DFT results

DFT-LDA gives Na2MoCl5F (Cm) a mean density of states in a window of roughly ±0.4 eV centred on EF of 0.407 states/eV per atom, a near-EF spin polarization of 96.73 % and a largest atomic spin magnetic moment of 1.561 μB.